| Compound | Space group | Method | Remark | Energy of mixing from NaLiV2S4 and NaLiV2Se4 in the P-3m1 structure [meV/atom] |
|---|---|---|---|---|
| Na2Li2V4Se5S3 | Cm | r2SCAN+D3(BJ) | doubtful: it includes the strain energy of another functional's geometry | 12.86 |